An O atom (of a hydroxyl; neighbours Ga at 1.92 Å (which has 5 O), In at 2.08 Å (5 O); H at 0.980 Å; 0.98 Å from the defect) at interstitial H (charge +1; as a hydroxyl; nearest metals Zn at 2.3 Å, Ga at 2.5 Å, In at 2.6 Å, In at 3.4 Å and In at 3.4 Å) in amorphous In-Ga-Zn-O (In:Ga:Zn = 4:1:1) was studied in r²SCAN with half a core hole (remark: such values missed their lab check; a learned potential made the glass; includes a lasting rearrangement of the glass), where its O K-edge XANES onset shift (same atom, with defect minus without) equals 2.23 eV and its defect-induced shift of the same atom's O K-edge absorption centroid equals 1.61 eV.

An O atom (neighbours Ga at 1.76 Å (which has 4 O), Ga at 1.77 Å (4 O); 3.58 Å from the defect) at an O vacancy (charge +2; the missing O was bonded to 3 Ga and 1 Zn; nearest metals Ga at 2.4 Å, Ga at 2.4 Å, Ga at 2.5 Å, Zn at 2.7 Å and Zn at 3.0 Å) in amorphous Ga-Zn mixed oxide with a molar Ga-to-Zn ratio of 2:1 was studied in r²SCAN with a full core hole (remark: such values missed their lab check; a learned potential made the glass; includes a lasting rearrangement of the glass), where its O K-edge XANES onset shift (same atom, with defect minus without) equals -1.34 eV and its defect-induced shift of the same atom's O K-edge absorption centroid equals -0.38 eV.